{"compound": "gas-phase reaction SbF2 → SbF + F", "method": "PBE0-D3(BJ)", "bond strength as the dissociation enthalpy at T = 298 K [kJ/mol]": 431.5, "reaction entropy at 298 K and 1 bar [J/(mol K)]": 111}
{"compound": "gaseous ReOBr", "system": "name: bromooxorhenium", "method": "ωB97X-D3(BJ)", "harmonic vibrational wavenumber (mode 1 of 3, in increasing order) [cm⁻¹]": 139, "harmonic vibrational wavenumber (mode 2 of 3, in increasing order) [cm⁻¹]": 290, "harmonic vibrational wavenumber (mode 3 of 3, in increasing order) [cm⁻¹]": 1094}
{"compound": "fluorinated α-Al2O3(0001), with 15.3 F per nm²", "system": "ligand transfer F* + Si(CH3)3(NMe2) → NMe2* + SiF(CH3)3, which hands NMe2 to a top Al atom (originally bonded to 3 O and 3 F), 1.37 nm² cell", "method": "rev-vdW-DF2//r²SCAN+rVV10", "remark": "not checked against measurements; a surface atom is also pulled from its site; the product has a lower form", "reaction energy ΔE = E(separated products) − E(separated reactants) [eV]": 2.09, "desorption energy of the product molecule [eV]": 0.76}
{"compound": "the gas-phase reaction Al(CH3CH(CH3)O)Cl2 → Al(CH3)Cl2 + CH3CHO", "method": "transition-state theory on r²SCAN-D4//PBE0-D3(BJ) with Lindemann falloff", "remark": "the same calculation in ωB97M-V missed its lab check on main-group rates; the saddle lies below the separated products", "log10(k_uni/s⁻¹) at 300 °C, 100 Pa N2 buffer gas": 2.2}
{"compound": "InP", "system": "interstitial lithium (Li_i), q = +1, n_def = 1 × 10²⁰ cm⁻³, no scattering by free carriers", "method": "r²SCAN + T-matrix and Boltzmann transport", "remark": "this method missed its lab check on dopants that give free carriers; the defect's scattering is probably a little low", "loss of lattice thermal conductivity (LTC) at 300 K [%]": 34, "added lattice thermal resistivity Δ(1/κL) at 300 K [m K/kW]": 7.9}
{"compound": "(La, Ta) co-doped monoclinic HfO2 (P21/c) with 6.25% La and 6.25% Ta on the cation sites", "system": "no applied stress, one SQS realization with cell contents Hf28La2Ta2O64", "method": "HSE06 on r²SCAN+rVV10 geometries", "remark": "not checked against measurements", "highest occupied level relative to that of the polar Pca2_1 phase, aligned at the anions [eV]": 0.01, "E_CBM − E_CBM(polar Pca21 phase), aligned at the anions [eV]": -0.08}
{"compound": "Si", "system": "substitutional zinc dopant (ZnSi), charge-neutral, N↑ − N↓ = 2", "method": "HSE06 (partly with r²SCAN force constants) + T-matrix and Boltzmann transport", "remark": "the same calculation in r2SCAN missed its lab check; leaves out scattering by the defect's spin or reorientation; rough, as its electronic state depends on the k-points", "defect concentration for a 10% reduction in lattice thermal conductivity at 300 K [cm⁻³]": 2.7e+18, "defect concentration for a 50% reduction in lattice thermal conductivity at 300 K [cm⁻³]": 5.7e+19}
{"compound": "aqueous-phase scission of the silicon–oxygen bond in Si(OH)F2-OSiH3 (a molecular model for SiO2) by the OH⁻ ion", "system": "3 extra explicit H2O, [etchant] = 1 M, associative pathway", "method": "DLPNO-CCSD(T)/CBS//B3LYP-D4 plus ωB97M-V/SMD solvation", "remark": "this method missed its lab check", "Gibbs energy change ΔG for forming the prereaction complex from the separated reactants at 25 °C [kJ/mol]": -38.4, "ΔG(separated reactants → TS1) for Si-O formation with 2 H transfers at 25 °C [kJ/mol]": 25.7, "ΔG(separated reactants → intermediate adduct) at 25 °C [kJ/mol]": -54.3, "G(TS2) − G(separated reactants) for the Si–O bond-breaking step at 25 °C [kJ/mol]": 8.7, "product-complex free energy at 25 °C, referenced to the free reactants [kJ/mol]": -42.4}
{"compound": "the aqueous oxidation of the Si-Ge bond of Si(GeH3)(OH)2-GeH3 (a cluster model of SiGe) by H2O2 with HCl", "system": "3 further explicit waters, etchant at 1 mol/L, its parts already together, multistep oxidation", "method": "ωB97M-V/C-PCM//B3LYP-D4", "remark": "this method missed its lab check", "Gibbs energy change ΔG for forming the prereaction complex from the separated reactants at 25 °C [kJ/mol]": 12.9, "Gibbs free energy of the first transition state (Si-O bond formation and H transfer) relative to the separated reactants at 25 °C [kJ/mol]": 56.9, "ΔG(separated reactants → intermediate adduct) at 25 °C [kJ/mol]": 46.3, "ΔG‡ of TS2 measured from the separated reactants at 25 °C (Ge–O formation with Si–Ge and O–O scission and H transfer) [kJ/mol]": 95.1, "product-complex free energy at 25 °C, referenced to the free reactants [kJ/mol]": -470.0}
{"compound": "reaction NHCl2⁺(g) → NCl2(g) + H⁺(g)", "method": "ωB97M-V//ωB97X-D3(BJ)", "remark": "not checked against measurements", "energy change on dissociation at 0 K [eV]": 7.35}
{"compound": "hexagonal La2O3", "system": "vacant oxygen site (VO), charge -2, spin 1, on the O site with 4 La at a mean 2.39 Å, about C3v symmetry, nucleus: O with 4 La at 2.35 to 2.48 Å, 7.78 Å from the atom with the most spin", "method": "DFT-HSE06", "p contribution to the site's PAW-sphere spin magnetisation [electrons]": -0.001}
{"compound": "the aqueous cleavage of the Nb-O bond of NbO(OH)2-ONbO(OH)2 (a cluster model of Nb2O5) by OH⁻", "system": "3 further explicit waters, etchant at 1 mol/L, hydrolysis", "method": "r²SCAN-D4/SMD//B3LYP-D4", "remark": "this method missed its lab check; includes the metal's uptake of water; the metal may hold too few waters; forms with a further bridge, which can be much lower, were left out", "Gibbs energy change ΔG for forming the prereaction complex from the separated reactants at 25 °C [kJ/mol]": -81.9, "Gibbs energy of the activated complex for niobium–oxygen bond rupture minus that of the isolated reactants at 25 °C [kJ/mol]": -30.4, "product-complex free energy at 25 °C, referenced to the free reactants [kJ/mol]": -35.2}
{"compound": "pristine W(110)", "system": "reaction [C5H4N]* + Ru(EtCp)2 → EtCp* + [C5H4N]Ru(EtCp)* (Ru(EtCp)2 = bis(ethylcyclopentadienyl)ruthenium) at a full inhibitor layer of pyridine (bound by pyridine → C5H4N* + ½ H2; 4.7 per nm²), lateral cell area 1.48 nm², under 10 Pa of gas", "method": "transition-state theory on optB88-vdW//r²SCAN+rVV10", "remark": "not checked against measurements; from a constrained structure, not a true saddle; the final products' energy is unknown; with estimated vibrations", "log10 of the site-normalized net reaction rate in s⁻¹ at 150 °C, with competing channels neglected": -63.6, "log10 of the site-normalized net reaction rate in s⁻¹ at 250 °C, with competing channels neglected": -51.8, "log10 of the site-normalized net reaction rate in s⁻¹ at 350 °C, with competing channels neglected": -43.7}
{"compound": "amorphous oxide with a metal composition of In:Ga:Zn = 1:1:2", "system": "O atom (bonded to 1 In, 1 Ga and 1 Zn; 3.62 Å from the defect) at an O vacancy holding one H (charge -1; as H on metal; the missing O was bonded to 1 In, 1 Ga and 2 Zn; nearest metals Zn at 2.1 Å, In at 2.3 Å, Zn at 2.3 Å, Ga at 2.5 Å and Ga at 3.4 Å)", "method": "LAK on r²SCAN geometries", "remark": "such values missed their lab check; a learned potential made the glass; metals trap two of the electrons, and in HSE06 such forms are almost never as stable as charge +1; includes a lasting rearrangement of the glass", "¹⁷O quadrupole coupling constant (C_Q) [MHz]": 4.22}
{"compound": "bare Ru(0001)", "system": "tetrakis(dimethylamido)hafnium adsorbed on a full inhibitor layer of 1-hexyne (bound by BuCCH → C6H9* + ½ H2; 6.3 per nm²), 1.57 nm² cell", "method": "transition-state theory on r²SCAN+rVV10", "remark": "not checked against measurements; with estimated vibrations", "decadic logarithm of the molecular desorption rate constant in s⁻¹ at 150 °C": 12.8}
{"compound": "interstitial Si in amorphous Ti42C17N41", "system": "starting positions at the largest voids, after relaxation, mean over sites", "method": "RPBE on r²SCAN geometries", "remark": "not checked against measurements; a learned potential made the glass", "insertion energy relative to bulk Si [eV]": 0.47}
{"compound": "orthorhombic AuMg2", "space_group": "Pnma", "system": "r2SCAN-relaxed structure, b < a < c", "method": "PBEsol + Boltzmann transport with a constant relaxation time", "remark": "the same calculation in r2SCAN missed its lab check on Hall coefficients for a constant mean free path; a component's sign depends on the scattering that is assumed", "initial slope dρ_H/dB of the ordinary Hall resistivity for B ∥ a at 295 K (negative if electron-like) [×10⁻¹⁰ m³/C]": 0.292, "ordinary Hall coefficient for B ∥ b and ωcτ ≪ 1 at 295 K (RH < 0 for electrons) [×10⁻¹⁰ m³/C]": 0.391, "ordinary Hall coefficient R0 in the low-field limit (T = 295 K, H ∥ c, negative for electrons) [×10⁻¹⁰ m³/C]": 1.16, "direction-averaged initial slope dρ_H/dB of the ordinary Hall resistivity at 295 K (negative if electron-like) [×10⁻¹⁰ m³/C]": 0.613}
{"compound": "substitutional Na on the Ta site in amorphous Ta4N5", "system": "averaged over sites", "method": "RPBE on r²SCAN geometries", "remark": "not checked against measurements; a learned potential made the glass; only 1 site gave a value; sites were chosen for an easy hop of the host's atom", "attractive interaction energy with a neighbouring Ta vacancy (negative if repulsive) [eV]": -0.64, "Em (hop into adjacent Ta vacancy) [eV]": 0.87, "vacancy-mechanism activation energy referenced to Ta self-diffusion, ΔEm − Eb with Eb positive for attraction [eV]": 0.23}
{"compound": "monoclinic HfO2", "space_group": "P21/c", "system": "W on Hf's site, charge +1, spin 1/2, about C1 symmetry, nucleus: Hf with 7 O at 2.04 to 2.23 Å, 3.42 Å from the atom with the most spin", "method": "DFT-HSE06", "net unpaired spin inside the atomic Voronoi polyhedron [electrons]": 0.006, "spin-up minus spin-down s occupation in the atom's PAW sphere [electrons]": 0.001, "p contribution to the site's PAW-sphere spin magnetisation [electrons]": 0.001, "d-orbital spin population in the atom's PAW sphere [electrons]": 0.004}
{"compound": "tetragonal ZnPd5Se", "space_group": "P4/mmm", "system": "crystal structure from r2SCAN", "method": "LAK", "specific Sharvin conductance, (001) plane [×10¹⁵ S/m²]": 0.329, "specific Sharvin conductance, (100) plane [×10¹⁵ S/m²]": 0.271, "specific Sharvin conductance, (110) plane [×10¹⁵ S/m²]": 0.276, "specific Sharvin conductance, (101) plane [×10¹⁵ S/m²]": 0.297, "specific Sharvin conductance, (111) plane [×10¹⁵ S/m²]": 0.286}
{"compound": "surface reaction hfac(ads) + CH3CH2OH(ads) → Hhfac(ads) + CH3CH2O(ads) on Ir(111)", "system": "Hhfac: hexafluoroacetylacetone (enol), hfac: hexafluoroacetylacetonate", "method": "RPBE//rev-vdW-DF2", "remark": "not checked against measurements", "reaction energy at infinite separation of the adsorbed species [eV]": 0.21}
{"compound": "the aqueous cleavage of the B-O bond of B(OH)2-OB(OH)2 (a cluster model of B2O3) by water", "system": "3 further explicit waters, in pure water, associative path", "method": "LC-ωPBE-D3(BJ)/SMD//B3LYP-D4", "remark": "this method missed its lab check", "Gibbs energy change ΔG for forming the prereaction complex from the separated reactants at 25 °C [kJ/mol]": 11.4, "Gibbs energy of activation Δ‡G for TS1 measured from the isolated reactants (formation of the B-O bond, 25 °C) [kJ/mol]": 41.9, "relative free energy ΔG of the adduct IM1 at 25 °C (separated reactants taken as zero) [kJ/mol]": 29.7, "free energy of intermediate 2 (an adduct) with respect to the isolated reactants at 25 °C [kJ/mol]": 42.9, "free energy of adduct intermediate IM3 with respect to the isolated reactants at 25 °C [kJ/mol]": 46.3, "ΔG‡ of TS4 (B–O bond scission) measured from the separated reactants at 25 °C [kJ/mol]": 49.0}
{"compound": "V_O complex with 2 N replacing 2 neighboring O, near the a-Al2O3/a-In3GaZn2O8 interface", "system": "0.4 Å from interface 1 on the amorphous In3GaZn2O8 side", "method": "DFT-r2SCAN", "remark": "one site in one model; shallow levels aren't counted; includes a wider rearrangement of the stack", "lowest-formation-energy charge state with the Fermi level at the valence band edge of amorphous In3GaZn2O8 [e]": 4, "stable defect charge for the Fermi level at the bottom of the conduction band of amorphous In3GaZn2O8 [e]": 1}
{"compound": "In-doped 3C-SiC (F-43m) with 3.12% of the C sites substituted (1.5×10²¹ cm⁻³)", "system": "periodic charge-neutral doping, pristine r2SCAN lattice constants, SOC not included", "method": "TASK on r²SCAN geometries", "remark": "not checked against measurements", "VBM energy of the doped crystal relative to the pristine VBM, after alignment at the host cores [eV]": -0.287, "Bloch character retained by the valence band edge [%]": 79, "In share of the VB edge [%]": 1.8, "Ev(minority spin) − Ev(majority spin) [eV]": 0.030}
{"compound": "isolated W adatom on Cu(100) under 3% biaxial tensile strain", "method": "transition-state theory on RPBE with r²SCAN+rVV10's prefactor", "remark": "not checked against measurements; the adatom is metastable, as it's lower once it enters or rearranges the surface; functionals disagree on its spin", "adatom hop rate per path along the easy diffusion direction at 25 °C [s⁻¹]": 3.1, "adatom hop rate per path along the easy diffusion direction at 100 °C [s⁻¹]": 750, "adatom hop rate per path along the easy diffusion direction at 250 °C [s⁻¹]": 390000, "adatom hop rate per path along the easy diffusion direction at 400 °C [s⁻¹]": 1.3e+07}
{"compound": "Pt", "space_group": "Fm-3m", "system": "adsorbed atomic H on the (111) surface, unreconstructed, with the A step (close-packed, with a square microfacet), on the vicinal (557) surface with terraces 13.6 Å wide, one H per 8.3 Å of step, with H in the terrace's middle, in an hcp hollow, bonded to 3 Pt of the terrace", "method": "DFT-PBEsol", "remark": "not checked against measurements", "E − E(most stable terrace site) [eV]": 0.04}
{"compound": "the gas-phase dissociative electron attachment e⁻ + SiH2(thf) → SiH(thf) + H⁻", "system": "thf: tetrahydrofuran", "method": "ωB97M-V//ωB97X-D3(BJ)", "remark": "not checked against measurements", "0 K thermochemical limit for the reaction [eV]": 2.59}
{"compound": "reaction MoO(PhEt)* → MoO* + PhEt* on Mo(111)", "system": "PhEt: ethylbenzene", "method": "optB88-vdW//rev-vdW-DF2", "remark": "this method puts whole depositions too far uphill", "reaction energy at infinite separation of the adsorbed species [eV]": 0.28}
{"compound": "rhombohedral Sb2Te3", "space_group": "R-3m", "system": "interstitial C, with the pure elements as reservoirs", "method": "DFT-HSE06", "remark": "an unsure finite-size correction; a lower state may be missing; not checked against measurements", "defect formation energy E^f for a mid-gap Fermi level [eV]": 3.34, "defect charge state q (EF at midgap) [e]": -2, "defect formation energy at the valence band maximum (q = -2) [eV]": 3.77}
{"compound": "rutile (TiO2)", "system": "interstitial molybdenum (Mo_i)", "method": "DD-RSH-CAM", "remark": "the guest may have taken a host atom's site; this charge state isn't settled", "nearest-neighbour Mo–O distance, charge state +5 [Å]": 1.78}
{"compound": "amorphous In-Ga-Zn oxide (In:Ga:Zn = 4:2:3)", "system": "O atom (bonded to 2 In and 1 Ga; 2.84 Å from the defect) at interstitial H (charge -1; as H on metal; nearest metals In at 1.9 Å, In at 2.1 Å, In at 3.0 Å, Zn at 3.3 Å and Ga at 3.6 Å)", "method": "LAK on r²SCAN geometries", "remark": "such values missed their lab check; a learned potential made the glass; usually not the lowest form at this charge", "¹⁷O quadrupole coupling constant (C_Q) [MHz]": 5.67}
{"compound": "surface reaction SiH4* + F* → SiH3* + HF* on the Si-terminated (112) surface of tetragonal WSi2", "method": "rev-vdW-DF2", "breaking Si-H bond distance at the TS [Å]": 1.87, "transition-state H–F distance for the bond being formed [Å]": 1.26, "absolute value of the transition-state imaginary frequency, frozen slab [cm⁻¹]": 1070, "net adsorbate charge at the transition state from Bader analysis [e]": -0.49, "ZPE difference between transition state and initial state [eV]": -0.09}